Computed values

crystal & symmetry & functional & volume per atom [Å³ per atom] \\
\hline
C4HfSiTi2 & No. 156 & r²SCAN & 13.0 \\